Simulation summary

Q: What does GFN1-xTB (tight binding) give for InGaN2 in Pmc21?
A: The lowest optical phonon at the zone centre (negative if imaginary) is 68.92 cm⁻¹.

Task: estimate the r2SCAN meta-GGA result for K4CdP2 in #166 (under uniaxial strain of -0.8% in the [11-20] direction).
Answer: lowest optical phonon at the zone centre (negative if imaginary) 52.39 cm⁻¹

Task: estimate the GFN1-xTB (tight binding) result for zinc-blende indium(III) arsenide in #216 ((110) in-plane biaxial strain of +0.75%).
Answer: lowest optical phonon at the zone centre (negative if imaginary) 224.5 cm⁻¹

Task: estimate the SevenNet-l3i5 (machine-learned potential) result for Ge7Si3 in #160.
Answer: lowest optical phonon at the zone centre (negative if imaginary) 48.50 cm⁻¹

Q: What does MACE-MPA-0 (machine-learned potential) give for YBO3 in Pm-3m?
A: The lowest optical phonon at the zone centre (negative if imaginary) is -654.0 cm⁻¹.

Q: What does DFT (PBE) give for AuGa2 in #123?
A: The lowest optical phonon at the zone centre (negative if imaginary) is 56.71 cm⁻¹.

Task: estimate the PBE+D3(BJ) result for anti-litharge copper iodide (under uniaxial strain of +1% in the [110] direction).
Answer: lowest optical phonon at the zone centre (negative if imaginary) 17.78 cm⁻¹

Q: What does PBEsol+D3 give for AlN (aluminum nitride) in #194 (under uniaxial strain of -0.75% in the [11-20] direction)?
A: The lowest optical phonon at the zone centre (negative if imaginary) is 205.6 cm⁻¹.

Q: What does PET-OMat-S+D3(BJ) (machine-learned potential) give for TaNbP2O10 in #6?
A: The lowest optical phonon at the zone centre (negative if imaginary) is 58.81 cm⁻¹.

Task: estimate the PET-MAD-S 1.6 (machine-learned potential) result for ZrHfN2 in #123.
Answer: lowest optical phonon at the zone centre (negative if imaginary) 147.4 cm⁻¹

Task: estimate the PET-OMat-S (machine-learned potential) result for Na2HgO2 in #139.
Answer: lowest optical phonon at the zone centre (negative if imaginary) 113.9 cm⁻¹

Task: estimate the BLYP result for LaAuAl3 in I4mm.
Answer: lowest optical phonon at the zone centre (negative if imaginary) 68.89 cm⁻¹

Q: What does PET-MAD-S 1.6 (machine-learned potential) give for Pt2SnSi in #26?
A: The lowest optical phonon at the zone centre (negative if imaginary) is 12.10 cm⁻¹.

Q: What does DFT (PBEsol) give for tetragonal tungsten disilicide?
A: The lowest optical phonon at the zone centre (negative if imaginary) is 262.3 cm⁻¹.

Task: estimate the PET-OMat-S (machine-learned potential) result for GeSb2S4 in I-4m2.
Answer: lowest optical phonon at the zone centre (negative if imaginary) -168.6 cm⁻¹

Task: estimate the MACE-MPA-0 (machine-learned potential) result for CuAl5 in P-3m1.
Answer: lowest optical phonon at the zone centre (negative if imaginary) 13.39 cm⁻¹

Task: estimate the PET-OMAD-S (machine-learned potential) result for SiC2 (silicon dicarbide) in #164 ((0001) in-plane biaxial strain of -0.5%).
Answer: lowest optical phonon at the zone centre (negative if imaginary) 187.6 cm⁻¹

Task: estimate the r2SCAN meta-GGA result for Si in Ia-3.
Answer: lowest optical phonon at the zone centre (negative if imaginary) 175.0 cm⁻¹

Q: What does GFN1-xTB (tight binding) give for Ge9Si in #160?
A: The lowest optical phonon at the zone centre (negative if imaginary) is 38.24 cm⁻¹.

Task: estimate the DFT (PBEsol) result for Ac2ZnSn in #225.
Answer: lowest optical phonon at the zone centre (negative if imaginary) 84.62 cm⁻¹

Task: estimate the SevenNet-0 (machine-learned potential) result for delafossite silver aluminum oxide in #166.
Answer: lowest optical phonon at the zone centre (negative if imaginary) 88.69 cm⁻¹

Task: estimate the r2SCAN meta-GGA result for MoPt in #123.
Answer: lowest optical phonon at the zone centre (negative if imaginary) 129.9 cm⁻¹

Task: estimate the Tersoff (force field) result for low cristobalite (silicon dioxide) (under uniaxial strain of -2% in the [001] direction).
Answer: lowest optical phonon at the zone centre (negative if imaginary) 44.94 cm⁻¹

Task: estimate the PET-OMat-S (machine-learned potential) result for half-Heusler yttrium platinum antimonide ((001) in-plane biaxial strain of -1%).
Answer: lowest optical phonon at the zone centre (negative if imaginary) 124.9 cm⁻¹